Calculated properties

At the RPBE level, lead incorporated on the aluminum sublattice (Pb_Al) in strontium lanthanum aluminate in #107 (sublattice concentration 1/5) (remark: doubtful: it includes the strain energy of another functional's geometry) shows a substitution energy of 8.55 eV.
According to PBE, a (100)-oriented film of Na2Au3 (approximately 7 Å thick, with Pd on the outermost Au sites) has a mean nearest-neighbour distance of 2.779 Å, an out-of-plane distance between the outermost atoms of 4.497 Å and a nearest-neighbour distance from a substitution site to the rest of the slab of 2.632 Å.
At the r²SCAN level, the (11-20) surface of CoFe in P-6m2 (7.4 Å film) (remark: doubtful) shows a specific surface energy of 3.75 J m⁻².
At the PBE level, the (010) surface of Pb2TiSnO6 in Amm2 (8.0 Å film) shows a mean nearest-neighbour distance of 2.023 Å, a slab thickness between the outermost nuclei of 7.969 Å and a minimum distance between any two atoms of 1.785 Å.